PBEsol on rescaled r2SCAN geometries run on cubic molybdenum (Mo) (No. 229), isolated 1.12 nm thick (110) slab, slab of 5 atomic layers, ordered N adlayer (7.1 atoms/nm²) on the top surface finished: DOS at E_F per conductor atom = 0.650 states/(eV atom)
r2SCAN on PBEsol geometries run on tetragonal ditungsten nitride (W₂N) (No. 141), randomly distributed W vacancies, W-site fraction 9%, overall site fraction 6.2/100 finished: density of states at the Fermi level = 0.39 states/(eV atom)
LDA on PBEsol geometries run on VSi2 (P6222), randomly placed Si vacancies, 12.2 per 100 lattice sites, or 18% of the Si sites (remark: the lattice partly rebuilt itself on relaxing; a cell changed shape, which a film might not allow) finished: density of states at the Fermi level = 0.62 states/(eV atom)
r2SCAN on rescaled PBEsol geometries run on cubic cobalt aluminide (CoAl) (No. 221), isolated 0.2 nm thick (110) slab, number of atomic layers N = 1 finished: density of states at the Fermi level = 0.324 states/(eV atom)
RPBE on rescaled r2SCAN geometries run on cubic rhodium silicide (RhSi) (No. 198), unsupported nanowire of diameter 0.44 nm with its axis along [110], made, 8 atoms/cell, cell formula Rh₄Si₄ (remark: partly reconstructed from the ideal cut) finished: density of states at the Fermi level = 0.913 states/(eV atom)
RPBE on rescaled r2SCAN geometries run on orthorhombic nickel monosilicide (NiSi) (No. 62), unsupported nanowire of diameter 1.09 nm with its axis along [100], made, 40 atoms/cell, cell formula Ni₂₀Si₂₀ (remark: partly reconstructed from the ideal cut) finished: density of states at the Fermi level = 0.338 states/(eV atom)
LDA on PBEsol geometries run on IrAl (Pm-3m), randomly placed interstitial O atoms, 6.1 per 100 lattice sites (remark: a cell changed shape, which a film might not allow; not fully relaxed) finished: density of states at the Fermi level = 0.24 states/(eV atom)
PBEsol run on NiSi2 (Fm-3m), randomly placed P atoms on Si sites, 12.1 per 100 lattice sites, or 18% of the Si sites finished: density of states at the Fermi level = 0.33 states/(eV atom)
PBEsol on rescaled r2SCAN geometries run on Rh (Fm-3m), free-standing 0.66 nm thick (111) film, 3 atomic layers, with 8 H atoms/nm² adsorbed in an ordered layer on the top face (remark: functionals differ widely on its moments) finished: DOS at E_F per conductor atom = 1.64 states/(eV atom)
r2SCAN run on hexagonal ruthenium (Ru) (No. 194), unsupported nanowire of diameter 1.15 nm with its axis along [10-10], made, 36 atoms per period (remark: magnetic here, unlike the bulk, perhaps spuriously; functionals differ widely on its moments) finished: density of states at the Fermi level = 1.13 states/(eV atom)
RPBE on rescaled r2SCAN geometries run on cubic tantalum (Ta) (No. 229), unsupported nanowire of diameter 0.83 nm with its axis along [110], made, 14 atoms per period (remark: functionals differ widely on its moments) finished: density of states at the Fermi level = 1.43 states/(eV atom)
r2SCAN on PBEsol geometries run on tetragonal niobium trialuminide (Al₃Nb) (No. 139), randomly distributed Nb_Al substitutional defects, D0₂₂ structure, 6.2 defects per 100 lattice sites, i.e. 8% of the Al sublattice finished: density of states at the Fermi level = 0.29 states/(eV atom)
PBEsol + non-self-consistent spin-orbit coupling on rescaled r2SCAN geometries run on W (Im-3m), free-standing 1.19 nm thick (111) film, 13 atomic layers finished: density of states at the Fermi level = 0.656 states/(eV atom)
PBEsol run on cubic hafnium nitride (HfN) (No. 225), randomly distributed Al_Hf substitutional defects, Hf-site fraction 24%, overall site fraction 12.0/100 finished: density of states at the Fermi level = 0.23 states/(eV atom)
PBEsol run on tetragonal CaAl₄ (No. 139), randomly distributed Ca vacancies, Ca-site fraction 30%, overall site fraction 6.0/100 (remark: a cell changed shape, which a film might not allow) finished: density of states at the Fermi level = 0.30 states/(eV atom)
LDA on PBEsol geometries run on cubic rhodium aluminide (RhAl) (No. 221), random distribution of interstitial hydrogen, defect-to-lattice-site ratio 6.1:100 finished: density of states at the Fermi level = 0.37 states/(eV atom)